According to r²SCAN+SOC, a LaIr2In2(100) slab (I4/mmm) (4.3 Å film) has a calculated band gap of 0.0 eV.

According to PBEsol, an Y4ScAs5(100) slab (I4/m) (9.0 Å film) has a calculated band gap of 0.0 eV.

At the rev-vdW-DF2 level, a 2D sheet of kaolinite H4Al2Si2O9 (2 layers) shows a calculated band gap of 1.4 eV.

According to PBEsol+DMFT, Ti2NbCN2 (I4/mmm) has a calculated band gap of 0.0 eV.

According to HSE06, La3AlGa4SnO14 (P3) has a calculated band gap of 5.4 eV.

At the HSE06 level, a SrRhPdP2(100) slab (I-4m2) (8.3 Å film) shows a calculated band gap of 0.0 eV.

According to HSE06, a CsInBiH(11-20) slab (P3m1) (4.8 Å film) has a calculated band gap of 1.7 eV.

According to r2SCAN, Mg2ZnS2Se (I4mm) has a calculated band gap of 1.7 eV.

According to HSE06, a Ti2PdN(11-20) slab (R-3m) (5.9 Å film) has a calculated band gap of 0.0 eV.

At the HISS level, the (010) surface of Ca5As4P4 (C2/m) (12.1 Å film) shows a calculated band gap of 2.2 eV.

According to HSE06, an Y6RuRh5(010) slab (Cmmm) (7.2 Å film) has a calculated band gap of 0.0 eV.

According to HSE06, a (100) film of Cd2HgTe3 (about 14 Å thick ({11-20} on the underlying hexagonal axes), with Se for the outermost Te) has a calculated band gap of 1.6 eV.